Compound & Space group & System & Theory & Remark & Result \\
\hline
ordered In₀.₂Ga₀.₂Al₀.₆P & Imm2 & - & rMS-RPBEl & - & directional harmonic mean hole mass ⟨1/m_h*⟩⁻¹ 0.328 m0 \\
LaAuS₂ & Pmma & - & DFT (r2SCAN) & doubtful: the gap is so narrow that the bands may be inverted & directional harmonic mean hole mass ⟨1/m_h*⟩⁻¹ 0.525 m0 \\
Ag2Ga2STe3 & C2 & - & HISS+SOC & without LO-TO splitting & highest Γ-point phonon frequency 335 cm-1 \\
Sc₂WC₂ & C2/c & - & DFT-PBEsol & - & bulk resistivity at room temperature 31.8 μΩ cm \\
ordered AlP₀.₅As₀.₂₅Sb₀.₂₅ & I4̄ & - & AM05 & - & average volume per atom 23.1 Å^3/atom \\
ordered Rb₀.₅K₀.₅ClF & Cmcm & - & hybrid DFT (HSE06) & doubtful: it includes the strain energy of another functional's geometry & mixing enthalpy with respect to I4/mmm RbClF and I4/mmm KClF 4.894 meV/atom \\
MnAu₂Ga & Fm3̄m & +2.4% uniaxial strain along [110], other dimensions held & BLYP & - & N(E) within ~0.2 eV of E_F 0.440 states/eV per atom; average v_F 7.514 10⁵ m/s; spin polarization near E_F -19.74 %; maximum spin magnetic moment on a single atom 4.026 Bohr magnetons \\
V₄N₂PAs & P6̄m2 & - & hybrid DFT (HSE06) & - & average volume per atom 11.0 Å^3/atom \\
TiAg3S4 & P-43m & on the lattice of TiAg3Se4 & mBEEF & - & N(E) within ~0.2 eV of E_F 0.628 states/eV per atom \\
NbVO5 & Ama2 & +3.6% biaxial strain in the (001) plane & DFT (r2SCAN) & without LO-TO splitting & highest Γ-point phonon frequency 1043 cm-1 \\
Hf₃SeS₅ & R3 & - & optB88-vdW & - & elastic stiffness coefficient c13 11.61 GPa; elastic stiffness coefficient c33 42.96 GPa; elastic stiffness coefficient c44 11.49 GPa; ν (Hill average) 0.227 \\
Hf₂NbSi & P4/mmm & - & DFT-PBEsol & without LO-TO splitting & highest Γ-point phonon frequency 270 cm-1 \\
HfCoCuSi2 & I-4m2 & - & DFT (r2SCAN) & without LO-TO splitting & highest Γ-point phonon frequency 514 cm-1 \\
LuCoIrGe₂ & I4̄m2 & +1.5% biaxial strain in the (001) plane & r2SCAN+SOC & - & calculated energy gap 0.00 eV \\
CsCuC2 & P4/mmm & - & RPA@r2SCAN & - & heat of formation 0.18 eV per atom \\
PtIn₂ & Fm3̄m & +2.4% biaxial strain in the (111) plane, other dimensions held & DFT (r2SCAN) & - & lowest zone-centre optic mode frequency (negative when imaginary) 116.7 cm-1 \\
ZnZrF6 & R-3 & - & DFT-PBEsol & - & static dielectric constant 7.2 \\
SrNiGeN & P4/nmm & - & DFT-PBEsol & without LO-TO splitting & highest Γ-point phonon frequency 741 cm-1 \\
CrMo₃Ru₂ & R3̄m & -1.2% biaxial strain in the (11-20) plane & DFT-PBEsol & without LO-TO splitting & highest Γ-point phonon frequency 408 cm-1 \\
Ba₂SrZn₃O₆ & C2 & - & HISS & - & calculated energy gap 4.73 eV \\
ordered Mg₀.₂Cd₀.₈Te & I4̄m2 & - & DFT-PBEsol & - & average volume per atom 34.1 Å^3/atom \\
ZrAgAl & P6̄m2 & +1.5% uniaxial strain along [0001] & LAK & - & calculated energy gap 0.00 eV \\
YSc₂N & R3̄m & - & hybrid DFT (HSE06) & - & heat of formation -0.91 eV per atom \\
Ti₂NSb & R3m & - & DFT (r2SCAN) & - & calculated energy gap 0.00 eV \\
CdSiP₂ & I4̄2d & +1% uniaxial strain along [100] & r2SCAN+D3(BJ) & - & average volume per atom 21.0 Å^3/atom \\
HfNbN & Cmmm & - & DFT (r2SCAN) & - & N(E) within ~0.2 eV of E_F 0.522 states/eV per atom; orientationally averaged unscreened plasma frequency 4.685 eV; product of resistivity and electron mean free path, averaged over directions 11.55 10⁻¹⁶ Ω m² \\
Y₆C₃Se₂S & C2/m & +1.5% biaxial strain in the (001) plane, other dimensions held & hybrid DFT (HSE06) & - & calculated smallest direct gap 0.931 eV \\
Nb3Mo3PtAl & Pmm2 & - & DFT-PBEsol & - & cell length a 5.010 Å; b-axis lattice constant 5.046 Å; lattice constant c 5.048 Å; density 10.26 g/cm3; mean nearest-neighbour distance 2.573 Å \\
La₂S₃ & C2/m & - & DFT (r2SCAN) & without LO-TO splitting & highest Γ-point phonon frequency 269 cm-1 \\
MgHg2Se3 & Cm & - & DD-RSH-CAM & - & calculated energy gap 1.21 eV \\
MoCu₂ & I4/mmm & on the lattice of NbCu2 & DFT (LDA) & - & N(E) within ~0.2 eV of E_F 0.678 states/eV per atom; average v_F 4.919 10⁵ m/s \\
TiNb2Si6 & C222 & - & PET-MAD-S 1.6 (machine-learned potential) & - & bulk modulus 154 GPa \\